Simulation summary

La on Hf's site in a stack of monoclinic HfO2(001) between Ti3AlC(001) electrodes, 2.8 Å from the electrode's outer plane at interface 1, at a site bonded to 6 O, 7.5×10¹³ per cm²; GGA-PBEsol (remark: one site in one model); number of Bader electrons that the electrode gains from the defect: -0.05; Bader charge of the La atom: 1.96 e
gaseous InMeBr2⁻, doublet, anion of: dibromo(methyl)indium; ωB97X-D3(BJ); In-C distance: 2.198 Å; In-Br distance (center to ligand): 2.608 Å; Br-In-Br angle: 106 degrees; Br-In-C angle: 105 degrees
reduced-density amorphous InGaZnO₄ (ρ = 5.24 g cm⁻³), In atom (neighbours O at 2.06, 2.07, 2.21 and 2.45 Å; H at 1.90 Å; nearest metal Zn at 2.80 Å; 1.9 Å from the defect) at an O vacancy holding one H (charge 0; as H on metal; the missing O was bonded to 1 In and 2 Zn; nearest metals Zn at 1.9 Å, In at 2.4 Å, Zn at 2.9 Å, Ga at 3.1 Å and Ga at 3.4 Å); HSE06 on r²SCAN geometries (remark: a learned potential made the glass; the structure isn't a minimum in HSE06; this form is never the stable one in HSE06); net s spin on the atom (in its PAW sphere): 0.012 electrons; net p spin on the atom (in its PAW sphere): 0.012 electrons; net d spin on the atom (in its PAW sphere): 0.003 electrons
gas-phase reaction SiH3(nPr) → SiH3 + nPr; a collision-limit estimate on r²SCAN-D4//PBE0-D3(BJ) (remark: not checked against measurements); log10 of an upper bound on the high-pressure rate constant in s⁻¹ (200 °C): -16.4; log10 of an upper bound on the high-pressure rate constant in s⁻¹ (300 °C): -10.2; log10 of an upper bound on the high-pressure rate constant in s⁻¹ (400 °C): -5.9
amorphous In-Ga-Zn oxide (In:Ga:Zn = 2:1:2), O atom (bonded to 2 In, 1 Ga and 1 Zn; 2.69 Å from the defect) at interstitial H (charge +1; as a hydroxyl; nearest metals Ga at 2.3 Å, Zn at 2.5 Å, In at 2.5 Å, Ga at 2.6 Å and Zn at 2.9 Å); HSE06 on r²SCAN geometries (remark: such values missed their lab check; a learned potential made the glass); quadrupole coupling C_Q of ¹⁷O: 2.63 MHz
third transition state in the aqueous cleavage of the Si-Ge bond of SiH2(GeH3)-GeH3 (a cluster model of SiGe) by F⁻ with NH4⁺, 3 further explicit waters, etchant at 1 mol/L, its parts already together, direct path with no adduct; at this point: H transfer; ωB97M-V/SMD//B3LYP-D4; intrinsic atomic orbital charge on the central Si: 0.91 e; intrinsic atomic orbital charge on the leaving Ge: -0.16 e
polar Pca2₁ phase of ZrO₂ with 3.12 cat.% Sr and compensating vacancies on 1.56% of O sites, stress-free, one quasi-random Zr31SrO63 cell, lowest unconstrained path found for polarization reversal in 32 formula units; r²SCAN+rVV10 (remark: the saddle is unconfirmed); volume per cation site (at the transition state): 34.16 Å³; theoretical band gap (at the transition state): 4.39 eV
amorphous 4:2:3 indium-gallium-zinc oxide, O atom (bonded to 2 In and 1 Ga; to 2 In, 1 Ga and 1 Zn without the defect; 2.77 Å from the defect) at an O vacancy holding one H (charge -1; as H on metal; the missing O was bonded to 1 In, 1 Ga and 2 Zn; nearest metals Ga at 1.7 Å, Zn at 2.1 Å, In at 2.5 Å, Zn at 2.9 Å and Zn at 3.5 Å); r2SCAN meta-GGA (remark: not checked against measurements; a learned potential made the glass; it may ionize in a larger cell; metals trap two of the electrons, and in HSE06 such forms are almost never as stable as charge +1; without the cell's charged background, about 0.2 eV higher per unit of positive charge; with the core hole its sign may differ); initial-state O 1s binding-energy shift (relative to its element's mean in the defect-free film): 0.09 eV; initial-state O 1s binding-energy shift (relative to the same atom without the defect): -0.10 eV
bare Mo(110), C atom (in C8H13Pt; bonded to H and 2 C, and to 3 Mo of the surface; one of 2 alike) of the adsorbed product of the step Pt(MeCp)Me3 → Pt(MeCp)Me2* + Me*, coverage 0.89 per nm²; r²SCAN on r²SCAN+rVV10 geometries (remark: the product may have lower forms); Bader charge of C (ground state): -0.43 e; Bader charge of C (with the core hole, counting its charge): -1.18 e; adsorbate's gain of Bader electrons with the core hole (which overstates the charge transfer): 0.84; range of the initial-state C 1s shifts over the like atoms (highest less lowest): 0.16 eV
cubic Ge [Fd-3m], C_Ge at the (111) intrinsic stacking fault, charge 0, relative to its site in the bulk; HSE06 on r²SCAN geometries (VASP) (remark: not checked against measurements); site energy (0.4 Å from the fault's middle, in hexagonal stacking): 0.027 eV; site energy (2.9 Å from the fault's middle, in hexagonal stacking): 0.052 eV; site energy (3.7 Å from the fault's middle, in cubic stacking): -0.008 eV
gaseous WF5(SH), name: pentafluoro(sulfanyl)tungsten; ωB97X-D3(BJ); shortest W-F distance (center to ligand): 1.832 Å; longest W-F distance (center to ligand): 1.864 Å; W-S distance: 2.341 Å; smallest F-W-F angle: 84 degrees; largest F-W-F angle: 170 degrees; smallest F-W-S angle: 82 degrees
the reaction CH3C(CH)OH* → CH3C(CH)O* + H* on Ni/Si-terminated NiSi(111); rev-vdW-DF2 (remark: not checked against measurements); reaction energy (each species adsorbed separately): -1.20 eV